1. tetragonal Ba5Sb2OS (P4/mmm, no. 123): DFT-PBEsol electron effective mass 0.19 m0
2. Cu2TeI5Br (P1): HSE06+D3(BJ) calculated energy gap 1.98 eV